{"formula": "amorphous InGaZnO4 with a low mass density of 5.53 g cm⁻³", "case": "O atom (bonded to 2 In and 2 Zn; 2.68 Å from the defect) at an O vacancy holding one H (charge +1; as H on metal; the missing O was bonded to 3 In and 1 Ga; nearest metals Ga at 1.9 Å, In at 2.3 Å, In at 2.4 Å, In at 2.5 Å and In at 3.0 Å)", "xc": "HSE06 on r2SCAN geometries", "remark": "such values missed their lab check; a learned potential made the glass", "¹⁷O quadrupolar coupling constant C_Q [MHz]": -1.62}
{"formula": "amorphous multicomponent oxide with In, Ga and Zn cations in a mole ratio of 1:1:2", "case": "O atom (bonded to 2 In and 2 Zn at 2.03 to 2.21 Å), sample 1, generated by quenching, no defect introduced", "xc": "r2SCAN with semicore states", "remark": "such values missed their lab check; a learned potential made the glass", "¹⁷O quadrupolar coupling constant C_Q [MHz]": 4.47}
{"formula": "amorphous oxide of In and Zn in the atomic ratio 1:1", "case": "O atom (bonded to 3 In and 2 Zn; to 2 In and 2 Zn without the defect; 3.73 Å from the defect) at an O vacancy (charge 0; the missing O was bonded to 4 In; nearest metals In at 1.9 Å, In at 2.1 Å, In at 2.2 Å, In at 2.4 Å and Zn at 3.5 Å)", "xc": "LAK on r2SCAN geometries", "remark": "such values missed their lab check; a learned potential made the glass; it may ionize in a larger cell", "¹⁷O quadrupolar coupling constant C_Q [MHz]": -2.11}
{"formula": "antipolar Pbca-ZrO2 with 6.25% of the host cations replaced by gadolinium and 1.56% of the oxygen sites left vacant to compensate", "case": "lattice-matched to the polar phase's (111) plane under +1% biaxial strain, own minimum-energy orientation, cation disorder from a single Zr30Gd2O63 SQS", "xc": "GGA-PBEsol", "remark": "not checked against measurements", "relative energy (polar Pca2_1 film = 0) [meV per formula unit]": -5.0}